bare TiN(100), reaction [C2H2N3]* + Ru(tmm)(CO)3 → [C2H2N3]Ru(tmm)(CO)2* + CO (Ru(tmm)(CO)3 = tricarbonyl(trimethylenemethane)ruthenium) at a full inhibitor layer of 1,2,4-triazole (bound by triazole → C2H2N3* + ½ H2; 5.6 per nm²), 1.78 nm² cell, gas at 10 Pa | transition-state theory on optB88-vdW//r2SCAN+rVV10 (remark: not checked against measurements; its electronic state is in doubt; with estimated vibrations) | Arrhenius activation energy of the surface reaction starting from the adsorbed state at 250 °C 1.07 eV | lg(k/s⁻¹) for the reaction starting from the adsorbed state, 250 °C 1.0 | log10 of the back-reaction rate constant in s⁻¹ at 250 °C 8.0 | log10 of the reaction probability at 250 °C -10.5